transition-state theory on r2SCAN+rVV10 predicts that the reaction Ru(tmm)(CO)3 → Ru(tmm)(CO)2* + CO (Ru(tmm)(CO)3 = tricarbonyl(trimethylenemethane)ruthenium) at a full inhibitor layer of (dimethylamino)trimethylsilane (bound by SiMe3(NMe2) + H* → SiC3H9* + C2H7N; 2.8 per nm²), less one molecule per cell, on amorphous SiO2 surface with an OH density of 4.1 nm⁻² (cell footprint 1.45 nm², gas pressure set to 10 Pa) (remark: not checked against measurements; one patch of a glass that a learned potential made; the slab has a lower form; with estimated vibrations) has a Arrhenius activation energy of the reaction from the adsorbed state (250 °C) of 1.88 eV, a log10 of the prefactor of the reaction from the adsorbed state in s⁻¹ (250 °C) of 11.9, a log10 of the rate constant of the reaction from the adsorbed state in s⁻¹ (250 °C) of -6.2, a log10 of the reverse rate constant in s⁻¹ (250 °C) of 8.7, a Arrhenius activation energy of desorption of the gaseous product (250 °C) of 0.24 eV and a log10 of the prefactor of desorption of the gaseous product in s⁻¹ (250 °C) of 15.1.